r2SCAN+rVV10, averaged at 300 K gives MoO2Br2 (Cc) a ⟨m$_{h}$*⟩ of 1.54 m0.

r2SCAN+rVV10 gives Sr3Cd3Sb4 (I-43d) a formation energy per atom of -0.73 eV/atom.

r2SCAN+rVV10 predicts that ScNbIr2Bi2 (I-42d) has a mass per unit volume of 12.22 g cm⁻³, an energy relative to the most stable decomposition products of 27 meV/atom and an atomization energy per atom of 5.79 eV/atom.

r2SCAN gives SnHg$_{2}$Cl$_{6}$ (R3m) a magnetic moment per atom of 0.00 μB/atom.

Experiment gives Rb2O (Fm-3m) a density of 4 g/cm³ and a cohesive energy of 2.58 eV per atom (heats of formation). r2SCAN+rVV10 gives antifluorite Rb2O (Fm-3m) a mass per unit volume of 4.14 g cm⁻³, an energy relative to the most stable decomposition products of -153 meV/atom and an atomization energy per atom of 2.63 eV/atom.

r2SCAN+D4 predicts that ZnCN$_{2}$ (I-42d) has a formation energy per atom of -0.17 eV/atom.

r2SCAN predicts that Pb2Pt3O8 (C2/m) has a magnetic moment per atom of 0.00 μB/atom.

HSE06 gives Ra2LuTaO6 (Fm-3m) a formation energy per atom of -3.21 eV/atom.